{"formula": "wurtzite AlN with Ga on 16.7% of the cation sites and Lu on 16.7% of the cation sites", "case": "stress-free, one quasi-random Al32Ga8Lu8N48 cell", "xc": "r2SCAN+rVV10", "open-circuit longitudinal sound velocity along the c axis [km s⁻¹]": 7.84}
{"formula": "amorphous InGaZnO4 with a low mass density of 4.75 g cm⁻³", "case": "Zn atom (bonded to 4 O; 2.27 Å from the defect) at interstitial H (charge -1; as a hydroxyl; nearest metals Zn at 2.3 Å, Ga at 2.3 Å, In at 2.6 Å, In at 2.8 Å and In at 2.8 Å)", "xc": "DFT-r2SCAN", "remark": "such values missed their lab check; a learned potential made the glass; it may ionize in a larger cell; metals trap two of the electrons, and in HSE06 such forms are almost never as stable as charge +1; includes a lasting rearrangement of the glass", "zinc-67 quadrupolar coupling C_Q [MHz]": 19.8, "quadrupole asymmetry parameter η": 0.67}
{"formula": "Ti + Cs system (two neutral atoms in free space)", "case": "lowest electronic state found, the interaction energy over the bare nuclei's repulsion", "xc": "scalar-relativistic r2SCAN", "remark": "not checked against measurements; r2SCAN's free Ti atom has a configuration that isn't the lowest in CCSD(T)", "screening function at r = 2.8 Å": -5.18e-05}
{"formula": "otherwise unpassivated Si(001)-(2×1) with Ge in the topmost layer", "case": "reaction H* + H* → H2(g) (recombinative desorption) at neighbouring atoms of two dimers in one row (Ge-H and Ge-H), 2.36 nm² cell", "xc": "r2SCAN+rVV10", "remark": "not checked against measurements; a state with two lone dangling bonds may have a lower, spin-polarized form", "reaction energy to the separated products [eV]": 0.99, "reaction energy with products still adsorbed [eV]": 0.91, "product desorption energy [eV]": 0.08}
{"formula": "NiAl (nickel monoaluminide)", "sg": "Pm-3m, No. 221", "case": "aluminum antisite on the nickel site paired with nickel interstitial, lowest such form found", "xc": "RPBE + dilute-defect thermodynamics with r2SCAN vibrations", "remark": "not checked against measurements", "lg c_d at thermal equilibrium, 400 °C, stoichiometric material, c_d per lattice site": -31.8, "log10 of the equilibrium defect site fraction (per lattice site) at 400 °C, 0.2 at.% Al excess": -29.3, "log10 of the equilibrium defect site fraction (per lattice site) at 400 °C, 0.2 at.% Ni excess": -33.1}
{"formula": "H-covered 4H-SiC(0001) with bilayer steps, apart from the reacting sites", "case": "reaction SiHCl(g) → SiHCl* (addition to dangling bonds; the Si atom bridges the two sites) at two neighbouring atoms of a step's edge (bare C and bare C), 2.62 nm² cell", "xc": "RPBE//r2SCAN+rVV10", "remark": "not checked against measurements", "reaction energy from separated reactants to product [eV]": -2.82}
{"formula": "clean RuAl(110)", "case": "surface Al atom (bonded to 6 Ru and 4 Al, and to W of the adsorbate; 0.1 Å below the adsorbate-free surface's top heavy atom) beside reacted W(CO)6 (split into C4O4W (on Al and Ru) and 2 × CO (on Ru)), coverage 1.00 per nm²", "xc": "r2SCAN ΔSCF on r2SCAN+rVV10 geometries", "remark": "its lab check passed, but had no case like this; its calibration, in a metal, may not carry over; other products may be lower", "BE(Al 2p3/2) relative to the Fermi edge with single-line experimental calibration [eV]": 71.80}
{"formula": "freestanding (011)-oriented monoclinic HfO2 (P21/c) thin film with a thickness of 8 cation layers", "case": "with 1 NH3 taken up on each face per 37 Å² cell", "xc": "one-shot HSE06 on r2SCAN+rVV10 orbitals and geometries", "remark": "not checked against measurements", "E_surf (mean of both faces, relative to the crystal and free NH3 at 0 K) [J m-2]": 0.87, "relative energy (references: bulk monoclinic P21/c and free NH3, 0 K) [meV per cation]": 253.4, "energy of adsorption on the initially bare film, per NH3 (negative when energetically favoured) [eV]": -1.728}
{"formula": "freestanding Al2O3 thin film with (001) surfaces and 6 cation layers derived from the bulk θ structure (C2/m)", "case": "indexed on a 11.8 × 2.9 × 5.6 Å cell, 2×1 cell, with 3 HF taken up on each face per 34 Å² cell", "xc": "r2SCAN on r2SCAN+rVV10 geometries", "remark": "not checked against measurements", "E_surf (mean of both faces, relative to the crystal and free HF at 0 K) [J m-2]": -1.10, "excess energy over the bulk corundum-type α phase (space group R-3c) and isolated HF at 0 K [meV per cation]": -141.1, "energy of the crystal that it was cut from relative to the bulk α (corundum, R-3c) phase [meV per cation]": 54.6, "energy of adsorption on the initially bare film, per HF (negative when energetically favoured) [eV]": -2.564}
{"formula": "MoO2Cl2(a) → MoOCl2(a) + O(a) on the Mo(321) facet", "xc": "harmonic transition-state theory on rev-vdW-DF2", "remark": "this method missed its lab check on barriers; it probably has a faster way to split", "log10 of the forward rate constant in s⁻¹ at 200 °C": 10.3, "log10 of the forward rate constant in s⁻¹ at 300 °C": 10.8, "log10 of the forward rate constant in s⁻¹ at 400 °C": 11.2, "300 °C reverse rate constant per site at unit coverages, log10(k/s⁻¹)": 7.2, "log10 of the reaction probability per gas-surface collision at 300 °C": 0.0}
{"formula": "oxygen as an impurity at the asymmetrical 86° (8 -9 1 5)//(4 -3 -1 -15) boundary in h.c.p. ruthenium", "case": "lowest arrangement found, 3.86 solute atoms per nm²", "xc": "DFT-r2SCAN", "remark": "not checked against measurements; the solute changed the boundary's structure; a lower structure may exist", "average segregation energy per solute atom (reference: most stable site in bulk Ru, negative if bound) [eV]": -2.80}
{"formula": "wurtzite zinc monoxide", "case": "substitutional fluorine on the oxygen site adjacent to substitutional lithium on the zinc site, charge 0, atom: F with 3 Zn at 2.11 to 2.14 Å and 1 Li at 2.12 Å, part of the defect", "xc": "HSE06 ΔSCF on r2SCAN geometries", "remark": "such values missed their lab check, which had only other elements", "F 1s core-level binding energy shift relative to substitutional F on the O site in charge state +1 [eV]": -0.54}
{"formula": "dried amorphous SiO2, with strained, exposed Si and 1.4 free OH per nm²", "case": "reaction O-H* + HfCl4 → O-HfCl3* + HCl, 1.45 nm² cell", "xc": "rev-vdW-DF2//r2SCAN+rVV10", "remark": "not checked against measurements; one patch of a glass that a learned potential made; the slab has a lower form", "energy change of reaction from isolated reactants to adsorbed products [eV]": -0.69, "overall energy change of reaction from isolated reactants to isolated products [eV]": -0.29, "by-product desorption energy [eV]": 0.40}
{"formula": "clean Si(001)-(2×1) with one Sb substituted at the closest like top-layer site that is not bonded to the reaction site", "case": "reaction SiH3CH3(g) → SiH2CH3* + H* (dissociative adsorption) at the two atoms of one dimer (bare Si and bare Si), 2.36 nm² cell", "xc": "transition-state theory on r2SCAN+rVV10", "remark": "this method missed its lab check on barriers", "log₁₀ of the rate of crossing the barrier from the gas, per free site, in s⁻¹, at p = 1 Torr and T = 400 °C": 3.2, "log₁₀ of the rate of crossing the barrier from the gas, per free site, in s⁻¹, at p = 1 Torr and T = 600 °C": 2.9, "log₁₀ of the rate of crossing the barrier from the gas, per free site, in s⁻¹, at p = 1 Torr and T = 800 °C": 2.7, "log₁₀ of the rate of crossing the barrier from the gas, per free site, in s⁻¹, at p = 1 Torr and T = 1000 °C": 2.6, "base-10 logarithm of the rate constant (s⁻¹) at 400 °C, with the adsorbed state as the initial state": 10.1, "base-10 logarithm of the rate constant (s⁻¹) at 600 °C, with the adsorbed state as the initial state": 10.5}
{"formula": "gas-phase bond cleavage in GaH2Cl⁻ yielding GaHCl + H⁻", "xc": "ωB97M-V//ωB97X-D3(BJ)", "remark": "not checked against measurements", "fragmentation energy at 0 K [eV]": 3.24}
{"formula": "HF* on the Si-terminated RhSi(011) surface (MnP structure type, axes b < a < c)", "xc": "r2SCAN+rVV10//rev-vdW-DF2", "remark": "the same calculation in rev-vdW-DF2 missed its lab check", "adsorption energy (negative values indicate binding) [eV]": -0.35}